Computed values

compound; space group; case; experimental value; functional; remark; result
triclinic SiO2; P1, no. 1; neutral interstitial H, 24-atom simulation cell; undoped SiO2 (phase not stated): band gap = 9.0 eV (300 K); PBEsol; -; "calculated largest energy gap near the Fermi level 4.473 eV; calculated E_gap (HOMO-LUMO) 4.473 eV"
CaNiZnP2; I-4m2; Pt substituting for Ni, 1 in 5; -; rVV10; doubtful: it includes the strain energy of another functional's geometry; substitution energy E_sub -0.05 eV
rhombohedral WMo3(0001) surface; R-3m, no. 166; 3.7 Å slab; -; PBE; -; E_surf 3.11 J/m²
monoclinic HfO2(0 1 0) surface; -; 7.7 Å slab; HfO2 (phase not stated): electron affinity = 2.7 eV; LDA; -; E_vac − E_CBM 1.62 eV